When TS2 (aqueous Ti–O cleavage by HF₂⁻, Ti(OH)₃-OTi(OH)₃ cluster model of TiO₂) (no further explicit waters, etchant at 1 mol/L, a path on which the metal first binds the new group; at this point: Ti-F forms) is calculated with B3LYP-D4/C-PCM, the Ti-O bond distance (bond to the leaving group) is 1.815 Å, the absolute value of the imaginary frequency is 143 cm^-1, the length of the forming Ti–F bond is 2.714 Å and the attack angle relative to the bond to the leaving group is 84 deg. We ran ωB97X-D3(BJ) on the reactant complex of the gas-phase oxidative addition Pt(acac)2 + CH3OH → PtH(CH3O)(acac)2 (singlet; acac: acetylacetonate) and found that its O–H separation for the bond that undergoes scission in the reaction is 0.97 Å, its MBO(O–H) for the bond broken during the reaction is 0.95, its d(Pt–O) for the bond formed by the reaction is 3.97 Å, its MBO of the Pt–O bond that forms in the reaction is 0.00, its d(Pt–H) for the bond formed by the reaction is 3.20 Å and its MBO of the Pt–H bond that forms in the reaction is 0.00. When the band of the Si-O stretch of OH bonded to Si (the lower in wavenumber of 2 such; one mode per cell) at the reacting site after the step O-SiMe3* + ZnEt2 → O-ZnEt* + SiMe3Et (earlier: SiMe3(NMe2) binds at O-H and loses NMe2 as HNMe2) on α-cristobalite SiO2(101) with 4.9 single silanols per nm² (1.6 nm² cell) is calculated with rev-vdW-DF2 (remark: the product may have lower forms), the average bond length for the stretching mode is 1.650 Å. When one Ta atom on free-standing pristine monolayer 1H-MoS2, at 6% biaxial tension (at the transition state for passing through) is calculated with r2SCAN+rVV10 (remark: the top is a crossing of two electronic states), the vertical distance from the sheet midplane is 1.11 Å, the atoms-in-molecules (AIM) charge on Ta is 1.55 e, the m_Hirshfeld(Ta) is 0.04 μ_B, the total spin moment of the cell is 1 μ_B, the shortest Ta–S interatomic distance is 2.32 Å and the shortest Ta–Mo interatomic distance is 2.59 Å. We ran r2SCAN with HSE06 band edges on the point defect Ta(Al) in magnesium aluminum oxide spinel (No. 227) and found that its zero-phonon line for hole capture in charge state +1 is 4.18 eV, its Franck-Condon shift dFC for capture of a hole by a center of charge +1 is 1.28 eV, its mean phonon energy ħω for hole capture at q = +1 is 81 meV, its lower bound on the Huang–Rhys factor S for hole capture in charge state +1 is 15.9, its classical hole capture barrier (q = +1) is 1.64 eV and its emission linewidth at 300 K for hole capture by the +1 charge state is 0.79 eV. We ran optB86b-vdW on the AbA BaB AcA BaB AbA polytype of 5-layer MoS₂ (stacking listed bottom to top, anions in uppercase) (remark: not checked against measurements; this method probably binds layers somewhat too strongly) and found that its layer-layer binding energy per vdW interface is 25.28 meV/Å^2. When Zr(Al)-Hᵢ in sapphire (aluminum oxide) (charge -2, spin 1, about C3 symmetry, nucleus: Zr with 1 H at 1.78 Å and 6 O at 2.15 to 2.26 Å, part of the defect and with the most spin) is calculated with PBEsol on HSE06 geometries (remark: not checked against measurements; not a gapped ground state in this method), the quadrupolar coupling constant of ⁹¹Zr is 8.88 MHz. We ran LAK on r2SCAN geometries on wurtzite CdS (P63mc) with Br on 2.78% of the S sites (5.5×10²⁰ cm⁻³) (periodic array of neutral dopants, at the undoped r2SCAN+rVV10 lattice, no spin-orbit coupling) (remark: not checked against measurements) and found that its free electrons per dopant is 1. We ran r2SCAN+rVV10 on the ligand transfer F* + AlCl(CH3)2 → Cl* + AlF(CH3)2, which hands Cl to a top Zr atom (originally bonded to 5 F and 3 O; already with 1 Cl in place of as many F) on F-covered monoclinic ZrO₂(1̄11), 18.0 F atoms/nm² (1.33 nm² surface cell) (remark: the starting surface has a lower form; the surface is metastable, as it has a lower form) and found that its r(Cl-Zr) at the TS, bond formed is 3.41 Å, its r(Al-F) at the TS, bond formed is 1.99 Å, its r(Al-Cl) at the TS, bond broken is 2.87 Å, its F-Zr interatomic distance at the saddle point, shorter of two bonds the reaction breaks is 2.24 Å, its r‡(F-Zr), longer of two cleaved bonds is 2.34 Å and its lower bound on ν‡, the imaginary frequency at the saddle point is 76 cm^-1. When Hf on Si's site near the interface of SiO2 on Si0.75Ge0.25(001) strained to Si (1.4 Å from interface 1 in a-SiO₂, coordinated by 4 O) is calculated with HISS (remark: one site in one model; shallow levels aren't counted), the thermodynamically stable charge state for all Fermi levels in the Si₀.₇₅Ge₀.₂₅ gap is 0.00 e. When the Ga knock-on in ordered In₀.₅Ga₀.₅As (CuAu-ordered zinc blende, PKA bonded to 4 As, 144-atom supercell, 0 K, recoil ≈3° off [001], 55° from the nearest bond direction, impact parameter 1.9 Å to the As atom 4.6 Å ahead, single trajectory at E_PKA = 14.3 eV) is calculated with r²SCAN (remark: not checked against measurements), the stored defect energy after relaxation is 5.06 eV. When a Si atom (bonded to 1 H at 1.49 Å, 2 O at 1.63 Å and 1 Si at 2.44 Å; bonded to the added H; 0.5 Å into the amorphous SiO2 from the Si/SiO2 interface at the channel's upper face) at interstitial H (charge 0; spin moment 1 μB; 1.4 Å into the amorphous SiO2 from the Si/SiO2 interface at the channel's upper face) in a stack of HfO₂/SiO₂ bilayer on (001) silicon is calculated with HSE06 ΔSCF (remark: atoms' shifts narrowly missed their lab check; one small model of the interface; the mean of any spin-split line; the frozen core made Si's shifts 12% too large in test molecules; includes this model's interface dipole), the silicon 2p core-electron binding energy relative to its average inside the Si with the defect absent is 2.16 eV.